DFT results

a Si dangling bond (backed by one Ge, one O and one Si) near the interface of HfO2/SiO2 on Si0.75Ge0.25(001) strained to Si, 0.6 Å into the Si0.75Ge0.25 from interface 1, the upper (001) face of Si0.75Ge0.25 against SiO2, total charge 0, reaction: Si-H + HF → Si-F + H2
functional: RPBE
remark: one path at one site in one model; not checked against measurements
E(initial) w.r.t. isolated passivated site (q = 0) + gas-phase HF: 1.10 eV
saddle-point energy measured from the neutral passivated site and a gas-phase HF molecule at infinite separation: 1.66 eV
final-state energy relative to the isolated neutral passivated site and gas-phase HF: -0.63 eV
total-energy change from separated reactants to separated products: -0.97 eV

clean Pt(111), inhibitor layer of ethanol (bound by EtOH → C2H5O* + ½ H2), A = 1.67 nm² per cell
functional: RPBE//r2SCAN+rVV10
remark: r2SCAN+rVV10 missed its lab check on layers' densities and losses
mean reaction energy of the molecules added between 3.6 and 4.2 per nm²: 1.08 eV
mean reaction energy of the molecules added between 4.2 and 4.8 per nm²: 1.49 eV